compound & space group & case & method & remark & CBM effective mass [m_e] & observed \\
\hline
anti-Ruddlesden–Popper Ca4As2O & I4/mmm & +2% uniaxial strain along [001] & DFT-PBEsol & - & 0.26 & - \\
tetragonal BaPbSn$_2$O$_6$ & P4/mmm, #123 & - & mBJ & - & 0.30 & - \\
orthorhombic Zn$_4$SSe$_2$Te & Pmm2, #25 & +1% uniaxial strain along [100] & DFT-PBEsol & - & 0.10 & - \\
tetragonal LaCuOS & P4/nmm, #129 & - & DFT (r2SCAN) & doubtful: the result may have an error that comes from the set-up or the analysis & 0.43 & - \\
monoclinic Mg$_3$Zn$_5$S$_8$ & Pm, #6 & - & LAK & - & 0.25 & - \\
tetragonal BiOBr & - & - & r²SCAN+D3(BJ) & - & 0.37 & - \\
rhombohedral AgTaO$_3$ & R$\bar{3}$c, #167 & +1.5% uniaxial strain along [1-100] & DFT-PBEsol & doubtful & 0.45 & - \\
tetragonal Ba$_2$ZrHfO$_6$ & P4/mmm, #123 & - & DFT-PBE & - & 0.49 & - \\
half-Heusler HfPtGe & - & - & LDA+SOC & - & 0.21 & - \\
InGaAl2N4 & Pm & - & DFT-PBEsol & - & 0.20 & - \\
antifluorite K2Se & Fm-3m & +1.5% biaxial strain in the (001) plane & DFT-PBEsol & - & 0.32 & - \\
defect chalcopyrite CdIn$_2$Te$_4$ & - & +1.6% uniaxial strain along [001], other dimensions held & DFT-PBE & - & 0.09 & unstrained CdIn2Te4 (I-4): electron mass = 0.15 m_e (approximate, nearly independent of composition across the CdIn2Se4-CdIn2Te4 alloys, thermoelectric power) \\
hexagonal NaLiS$_2$ & P6$_3$/mmc, #194 & - & optB86b-vdW & - & 0.71 & - \\
cubic MgSnO$_3$ & Pm$\bar{3}$m, #221 & - & DFT-PBE & - & 0.23 & - \\
LaYGeI$_2$ & - & 2D sheet, -1.5% biaxial strain in its plane & DFT (r2SCAN) & - & 0.27 & - \\
hexagonal Mg$_2$PBr & P$\bar{6}$m2, #187 & +4.5% shear strain between [1-100] and [11-20] & DFT-PBEsol & doubtful: differences from other cells or methods may come from unequal k-meshes, smearings or other settings & 0.23 & - \\
LaYH6O6 & P-6 & +2.4% biaxial strain in the (0001) plane, other dimensions held & DFT-PBE & - & 0.52 & - \\
monoclinic YAl$_3$O$_6$ & Cm, #8 & on the lattice of ScAl3O6 & DFT-PBE & - & 0.48 & - \\
orthorhombic Ga$_2$B$_2$N$_3$As & Pmm2, #25 & - & r²SCAN+rVV10 & - & 0.36 & - \\
rhombohedral KBe$_2$BO$_3$F$_2$ & R32, #155 & +1.6% uniaxial strain along [11-20], other dimensions held & DFT-PBEsol & - & 0.58 & - \\
ZrTi3O8 & Immm & -1% biaxial strain in the (001) plane & GFN1-xTB (tight binding) & doubtful & 2.02 & - \\
orthorhombic Sr$_2$ZrPbO$_6$ & Pmm2, #25 & - & DFT-PBE & - & 0.29 & - \\
trigonal MgPbZnS$_3$ & P3m1, #156 & - & DFT-PBEsol & - & 0.28 & - \\
orthorhombic SrPbO$_3$ & Imma, #74 & - & DFT-PBE & - & 0.44 & - \\